DFT results

When TiO2 in the rutile structure ((001) film at +0.5% biaxial strain, space group P42/mnm, the ideal rutile cell's axes a ≤ b, single domain at 0 K and fixed strain) is calculated with LDA (remark: the same calculation in r2SCAN+rVV10 missed its lab check; undoped rutile TiO2 comes out much too soft), the through-thickness large-signal dielectric constant κ for a ±1 MV/cm field swing is 298, the out-of-plane polarization change ΔP⊥ under an applied field of 1 MV/cm is 26.33 μC/cm² and the electrostatic energy density stored at 1 MV/cm along the film normal is 11.36 J/cm³.